Task: estimate the DFT-PBE result for SnPb₂S₂Se (I4mm, tetragonal).
Answer: volume 28 Å³/atom

Q: What does PET-OMat-S (machine-learned potential) give for the (110) facet of B32 lithium aluminide (4.5 Å slab)?
A: The surface energy σ is 0.7 J m-2.